[r2SCAN+rVV10] tetragonal Sc3Ga2N5 (space group I-4m2): harmonic mean of the directional hole effective masses = 1.074 mₑ
[LDA] brookite TiO2 (space group Pbca), +4.5% shear strain between [010] and [001]: harmonic mean of the directional hole effective masses = 1.535 mₑ [experimental value: unstrained TiO2 (anatase, I41/amd): hole mass = 0.8 m_e (298 K)]